DFT results

Within r²SCAN+rVV10, LaSc3Te6 in P2_1/m, no. 11 is found to have an atomic volume of 30.0 A^3/atom.